Ba$_{2}$OSe (I-42d) by r²SCAN+rVV10 shifted to the HSE06 gap -> long-wavelength index of refraction 2.13, optical permittivity ε$_{opt}$ 4.53, n(589 nm) 2.23, long-wavelength refractive-index anisotropy 0.094, optical birefringence at 589 nm 0.108, V-number 15
Rh$_{2}$IrAl$_{3}$ (P4/mmm) by r2SCAN -> rhodium 4d density of states at the Fermi energy per eV per rhodium atom 0.32, iridium 5d density of states at the Fermi energy per eV per iridium atom 0.18, aluminum 3p density of states at the Fermi energy per eV per aluminum atom 0.11